{"compound": "B_Si + H near the Si3N4/Si(001) interface", "system": "0.7 Å into the Si from interface 1", "method": "HISS", "remark": "one site in one model; includes a wider rearrangement of the stack; not checked against measurements", "energy of the passivation reaction with respect to free H2 molecules, for a Fermi level at the center of the Si bandgap (negative values exothermic) [eV]": -0.80}
{"compound": "oxygen vacancy with 2 incorporated hydrogen atoms near the interface of amorphous HfO2 on amorphous InGaZnO4", "system": "2.0 Å into the amorphous InGaZnO4 from interface 2", "method": "HISS", "remark": "one site in one model; a nearby site is lower; a lower state of another sort isn't counted; a lower structure may be missing; the passivant doesn't stay bonded at the defect; not checked against measurements", "energy change on passivation, atoms exchanged with H2 molecules, Fermi level at midgap of amorphous InGaZnO4 (negative if exothermic) [eV]": -3.70}